Calculated properties

## Ca$_2$AgCoF$_8$ (space group Cmmm, No. 65)
r²SCAN+U results
zz component of the Co electric-field-gradient tensor in its principal axis system: 14.0 ×10²¹ V/m²
asymmetry parameter η of the Co EFG tensor: 0.76
Co quadrupolar coupling magnitude: 142 MHz
highest nuclear quadrupole resonance frequency of cobalt: 28.6 MHz